First-principles data

* the bcc Ta(110) / bcc Mo(110) junction, listed from the bottom up, strained by up to 2.4%, close-packed rows parallel: PBEsol + spin-orbit coupling + Landauer transport (remark: the same calculation in r2SCAN missed its lab check; an idealized interface) ASR (area-specific resistance) 0.677 fΩ m², mean reflection coefficient for electrons arriving from the bottom Ta layer 59.7 %, average reflection probability R for electrons incident from the upper Mo side 37.3 %, G/A (Landauer) 0.7156 ×10¹⁵ S/m²
* fcc Cu(111) / Al-terminated θ-CuAl2(110) junction, listed from the bottom up, matched at 4:1 surface cells, strained by up to 2.7%, each crystal's close-packed rows turned from the last one's by 28°: PBEsol + Landauer transport (remark: the same calculation in r2SCAN missed its lab check on sharp joins of pure metals; an idealized interface; may not be converged) ASR (area-specific resistance) 0.688 fΩ m², mean reflection coefficient for electrons arriving from the bottom Cu layer 46.5 %, R̄ (incident from the upper CuAl2) 36.0 %, G/A (Landauer) 0.5997 ×10¹⁵ S/m²
* bcc-Mo(110)/B1-TiC(001)/bcc-Mo(110) trilayer with 4 atomic layers of TiC, listed from the bottom up, matched at 7:5:7 surface cells, strained by up to 2%, each crystal's close-packed rows turned from the last one's by 9° then 9°: r2SCAN + Landauer transport (remark: this method missed its lab check on sharp joins of pure metals; an idealized interface) ASR (area-specific resistance) 3.61 fΩ m², mean electron reflection probability 80.9 %, G/A (Landauer) 0.2240 ×10¹⁵ S/m²
* Σ41 (338)[1-10] symmetric tilt grain boundary in bcc Nb: PBEsol + Landauer transport (remark: the same calculation in r2SCAN missed its lab check) ASR (area-specific resistance) 0.607 fΩ m², mean electron reflection probability 53.7 %, G/A (Landauer) 0.8857 ×10¹⁵ S/m²
* the Σ3 (55-1)/(117)[1-10] asymmetric tilt grain boundary in rock-salt TiN: PBEsol + Landauer transport (remark: the same calculation in r2SCAN missed its lab check on pure metals' clean boundaries; a lower structure may exist) ASR (area-specific resistance) 1.58 fΩ m², average reflection probability R for electrons incident from the (55-1) grain 67.2 %, average reflection probability R for electrons incident from the (117) grain 64.1 %, G/A (Landauer) 0.4153 ×10¹⁵ S/m²
* Ir/H/Ir sandwich with fcc (111) leads and an H coverage of 6.9 atoms/nm², listed from the bottom up, close-packed rows parallel, the two leads aligned: PBEsol + spin-orbit coupling + Landauer transport (remark: the same calculation in r2SCAN missed its lab check on sharp joins of pure metals; an idealized interface) ASR (area-specific resistance) 0.153 fΩ m², mean electron reflection probability 21.7 %, G/A (Landauer) 1.417 ×10¹⁵ S/m²
* interface between NaCl-type TiN(001) and fcc Al(111), listed from the bottom up, matched at 10:12 surface cells, strained by up to 3%, close-packed rows parallel: LAK + Landauer transport (remark: the same calculation in r2SCAN missed its lab check on sharp joins of pure metals; an idealized interface) ASR (area-specific resistance) 1.08 fΩ m², ⟨R⟩ for electrons incident from the bottom TiN 53.6 %, average reflection probability R for electrons incident from the upper Al side 60.1 %, G/A (Landauer) 0.5267 ×10¹⁵ S/m²
* Σ3 asymmetric tilt grain boundary in face-centred cubic aluminum that joins an (77-5) plane to an (-1 -1 11) plane about the [1-10] tilt axis: r2SCAN + Landauer transport (remark: this method missed its lab check) ASR (area-specific resistance) 0.236 fΩ m², average reflection probability R for electrons incident from the (77-5) grain 23.5 %, average reflection probability R for electrons incident from the (-1 -1 11) grain 26.9 %, G/A (Landauer) 1.067 ×10¹⁵ S/m²
* the (30-35) twin boundary in WC-type TaN: PBEsol + Landauer transport (remark: the same calculation in r2SCAN missed its lab check on pure metals' clean boundaries; a lower structure may exist; sensitive to the cell, as the crystal has few channels) ASR (area-specific resistance) 78.7 fΩ m², mean electron reflection probability 74.5 %, G/A (Landauer) 0.009465 ×10¹⁵ S/m²
* [1-100]-tilt symmetric grain boundary on (11-26) in hcp-Ti: PBEsol + Landauer transport (remark: the same calculation in r2SCAN missed its lab check; a lower structure may exist) ASR (area-specific resistance) 1.52 fΩ m², mean electron reflection probability 51.4 %, G/A (Landauer) 0.3394 ×10¹⁵ S/m²
* asymmetric 48.9° grain boundary (1 -4 0)/(-10 -2 7) (Σ51) in bcc Ta: LAK + Landauer transport (remark: the same calculation in r2SCAN missed its lab check; a lower structure may exist; may depend on the cell's size; a form of nearly equal energy has another resistance) ASR (area-specific resistance) 1.26 fΩ m², average reflection probability R for electrons incident from the (1 -4 0) grain 68.2 %, average reflection probability R for electrons incident from the (-10 -2 7) grain 67.0 %, G/A (Landauer) 0.5384 ×10¹⁵ S/m²
* Σ = 3 (11 11 -4)_1/(1 1 16)_2 asymmetrical [1-10] tilt boundary in b.c.c. molybdenum: LAK + Landauer transport (remark: the same calculation in r2SCAN missed its lab check) ASR (area-specific resistance) 0.955 fΩ m², average reflection probability R for electrons incident from the (11 11 -4) grain 51.5 %, average reflection probability R for electrons incident from the (1 1 16) grain 53.8 %, G/A (Landauer) 0.5521 ×10¹⁵ S/m²
* (411) twin boundary in θ-CuAl2: PBEsol + Landauer transport (remark: the same calculation in r2SCAN missed its lab check on pure metals' clean boundaries; may include another fault beside the boundary) ASR (area-specific resistance) 0.855 fΩ m², mean electron reflection probability 45.3 %, G/A (Landauer) 0.5292 ×10¹⁵ S/m²
* the CsCl-type NiAl(110) / 27.6 O atoms per nm² / CsCl-type NiAl(110) junction, listed from the bottom up, close-packed rows parallel: PBEsol + Landauer transport (remark: the same calculation in r2SCAN missed its lab check on sharp joins of pure metals; an idealized interface; tunneling, so only an order of magnitude; its magnetic state is unsure; a lower structure may exist) ASR (area-specific resistance) 122 fΩ m², mean electron reflection probability 99.2 %, G/A (Landauer) 0.008160 ×10¹⁵ S/m²
* the fcc Cu(111) / 2 atomic planes of bcc Mo(110) / fcc Cu(111) junction, listed from the bottom up, matched at 10:8:10 surface cells, strained by up to 1.1%, each crystal's close-packed rows turned from the last one's by 6° then 6°, the two leads twinned: PBEsol + Landauer transport (remark: the same calculation in r2SCAN missed its lab check on sharp joins of pure metals; an idealized interface) ASR (area-specific resistance) 0.509 fΩ m², mean electron reflection probability 36.1 %, G/A (Landauer) 0.7088 ×10¹⁵ S/m²
* Cu/O/Cu sandwich with fcc (001) leads and an O coverage of 3.5 atoms/nm², listed from the bottom up, close-packed rows parallel: LAK + Landauer transport (remark: the same calculation in r2SCAN missed its lab check on sharp joins of pure metals; an idealized interface) ASR (area-specific resistance) 0.501 fΩ m², mean electron reflection probability 35.7 %, G/A (Landauer) 0.7126 ×10¹⁵ S/m²
* hcp Ru(0001)/ThSi2-type LaSi2(100) interface, listed from the bottom up, matched at 30:3 surface cells, strained by up to 1.5%, each crystal's close-packed rows turned from the last one's by 26°: r2SCAN + Landauer transport (remark: this method missed its lab check on sharp joins of pure metals; an idealized interface) ASR (area-specific resistance) 2.90 fΩ m², mean reflection coefficient for electrons arriving from the bottom Ru layer 85.9 %, R̄ (incident from the upper LaSi2) 54.7 %, G/A (Landauer) 0.2421 ×10¹⁵ S/m²
* Σ51 (551)[1-10] symmetric tilt grain boundary in CsCl-type RuAl: PBEsol + Landauer transport (remark: the same calculation in r2SCAN missed its lab check on pure metals' clean boundaries) ASR (area-specific resistance) 0.496 fΩ m², mean electron reflection probability 40.5 %, G/A (Landauer) 0.8158 ×10¹⁵ S/m²
* interphase boundary between the (110) faces of bcc tungsten and CsCl-structure RuAl, listed from the bottom up, matched at 11:6 surface cells, strained by up to 0.9%, each crystal's close-packed rows turned from the last one's by 9°: r2SCAN + Landauer transport (remark: this method missed its lab check on sharp joins of pure metals; an idealized interface; it has moments that may be an artifact) ASR (area-specific resistance) 1.51 fΩ m², mean reflection coefficient for electrons arriving from the bottom W layer 50.8 %, R̄ (incident from the upper RuAl) 70.4 %, G/A (Landauer) 0.4008 ×10¹⁵ S/m²
* Σ3 (11-1)/(-1-15)[1-10] asymmetric tilt grain boundary in L12 Al3Sc: LAK + Landauer transport (remark: the same calculation in r2SCAN missed its lab check on pure metals' clean boundaries) ASR (area-specific resistance) 2.18 fΩ m², average reflection probability R for electrons incident from the (11-1) grain 53.6 %, average reflection probability R for electrons incident from the (-1-15) grain 56.3 %, G/A (Landauer) 0.2523 ×10¹⁵ S/m²
* Si-terminated fluorite NiSi2(111)/F/Si-terminated fluorite NiSi2(111) junction with 8 F atoms/nm², listed from the bottom up, close-packed rows parallel, the two leads twinned: r2SCAN + Landauer transport (remark: this method missed its lab check on sharp joins of pure metals; an idealized interface; a lower structure may exist) ASR (area-specific resistance) 12.7 fΩ m², mean electron reflection probability 87.9 %, G/A (Landauer) 0.06931 ×10¹⁵ S/m²
* the asymmetric 33.6° grain boundary (-2 -13 5)/(-3 -3 2) (Σ33) in CsCl-type OsAl: PBEsol + spin-orbit coupling + Landauer transport (remark: the same calculation in r2SCAN missed its lab check on pure metals' clean boundaries; a form of nearly equal energy has another resistance) ASR (area-specific resistance) 1.26 fΩ m², average reflection probability R for electrons incident from the (-2 -13 5) grain 60.6 %, average reflection probability R for electrons incident from the (-3 -3 2) grain 61.2 %, G/A (Landauer) 0.4842 ×10¹⁵ S/m²
* Ni substituting for Si at the asymmetric 104° grain boundary (2 -3 5)/(-1 0 -1) in MnP-type NiSi, lowest arrangement found, 1.58 antisite atoms per nm²: r2SCAN + Landauer transport (remark: this method missed its lab check on pure metals' clean boundaries; may depend on the cell's size; may not be converged) ASR (area-specific resistance) 1.94 fΩ m², average reflection probability R for electrons incident from the (2 -3 5) grain 52.0 %, average reflection probability R for electrons incident from the (-1 0 -1) grain 55.6 %, G/A (Landauer) 0.2772 ×10¹⁵ S/m²
* the Σ9 (111)/(-1-15)[1-10] asymmetric tilt grain boundary in bcc W: PBEsol + spin-orbit coupling + Landauer transport (remark: the same calculation in r2SCAN missed its lab check) ASR (area-specific resistance) 1.83 fΩ m², average reflection probability R for electrons incident from the (111) grain 58.9 %, average reflection probability R for electrons incident from the (-1-15) grain 60.0 %, G/A (Landauer) 0.3252 ×10¹⁵ S/m²
* Rh/S/Rh sandwich with fcc (111) leads and an S coverage of 12.4 atoms/nm², listed from the bottom up, close-packed rows parallel, the two leads twinned: LAK + Landauer transport (remark: the same calculation in r2SCAN missed its lab check on sharp joins of pure metals; an idealized interface; a lower structure may exist) ASR (area-specific resistance) 1.04 fΩ m², mean electron reflection probability 69.8 %, G/A (Landauer) 0.6700 ×10¹⁵ S/m²
* [1-100]-tilt symmetric grain boundary on (11-25) in hcp-Hf: LAK + Landauer transport (remark: the same calculation in r2SCAN missed its lab check; a lower structure may exist; may depend on the cell's size) ASR (area-specific resistance) 3.23 fΩ m², mean electron reflection probability 63.8 %, G/A (Landauer) 0.1974 ×10¹⁵ S/m²
* [1-100]-tilt symmetric grain boundary on (22-45) in hcp-Ru: r2SCAN + Landauer transport (remark: this method missed its lab check; may not be converged) ASR (area-specific resistance) 0.602 fΩ m², mean electron reflection probability 50.8 %, G/A (Landauer) 0.8444 ×10¹⁵ S/m²
* CsCl-type RuAl(110) / Si-terminated fluorite CoSi2(111) junction, listed from the bottom up, strained by up to 2.1%, each crystal's close-packed rows turned from the last one's by 9°: r2SCAN + Landauer transport (remark: this method missed its lab check on sharp joins of pure metals; an idealized interface; it has moments that may be an artifact) ASR (area-specific resistance) 1.78 fΩ m², ⟨R⟩ for electrons incident from the bottom RuAl 73.6 %, R̄ (incident from the upper CoSi2) 55.5 %, G/A (Landauer) 0.3619 ×10¹⁵ S/m²
* Ir2Si-terminated MnP-type IrSi(101) / 7 atomic planes of N-terminated rock-salt TiN(111) / Ir2Si-terminated MnP-type IrSi(101) junction, listed from the bottom up, matched at 4:14:4 surface cells, strained by up to 1.5%, each crystal's close-packed rows turned from the last one's by 9° then 9°, the two leads aligned: PBEsol + Landauer transport (remark: the same calculation in r2SCAN missed its lab check on sharp joins of pure metals; an idealized interface; may not be converged) ASR (area-specific resistance) 10.5 fΩ m², mean electron reflection probability 73.1 %, G/A (Landauer) 0.06992 ×10¹⁵ S/m²
* Σ5 (210)[001] symmetric tilt grain boundary in rock-salt ZrN: r2SCAN + Landauer transport (remark: this method missed its lab check on pure metals' clean boundaries; may not be converged) ASR (area-specific resistance) 1.49 fΩ m², mean electron reflection probability 62.2 %, G/A (Landauer) 0.4186 ×10¹⁵ S/m²
* hcp Ru(0001) / 7 atomic planes of Ta-terminated rock-salt TaN(111) / fcc Cu(111) junction, listed from the bottom up, matched at 12:9:13 surface cells, strained by up to 1.4%, each crystal's close-packed rows turned from the last one's by 30° then 14°: PBEsol + Landauer transport (remark: the same calculation in r2SCAN missed its lab check on sharp joins of pure metals; an idealized interface; a lower structure may exist) ASR (area-specific resistance) 1.59 fΩ m², mean reflection coefficient for electrons arriving from the bottom Ru layer 75.0 %, average reflection probability R for electrons incident from the upper Cu side 61.3 %, G/A (Landauer) 0.4293 ×10¹⁵ S/m²
* Σ3 (55-1)/(117)[1-10] asymmetric tilt grain boundary in rock-salt HfN: PBEsol + spin-orbit coupling + Landauer transport (remark: the same calculation in r2SCAN missed its lab check on pure metals' clean boundaries) ASR (area-specific resistance) 1.79 fΩ m², average reflection probability R for electrons incident from the (55-1) grain 67.4 %, average reflection probability R for electrons incident from the (117) grain 64.9 %, G/A (Landauer) 0.3691 ×10¹⁵ S/m²